{"formula": "Li5NbO5", "sg": "C2/m, monoclinic", "xc": "HSE06 hybrid DFT", "cell volume per atom [Å³/atom]": 10}
{"formula": "BBa3BiO3", "sg": "P63/mmc, hexagonal", "xc": "r2SCAN+rVV10", "density [g/cm³]": 5.67, "E_compound − E_competing phases [meV per atom]": -42, "cohesive energy (E_coh) [eV atom⁻¹]": 5.54}
{"formula": "O7WY3", "sg": "C2221, orthorhombic", "xc": "HSE06 hybrid DFT", "calculated Eg [eV]": 1.3}
{"formula": "La5Ru2", "sg": "C2/c, monoclinic", "xc": "anisotropic Eliashberg theory in r2SCAN", "anisotropic Eliashberg Tc with the r2SCAN functional (incl. SOC correction, if any) [K]": 3.7}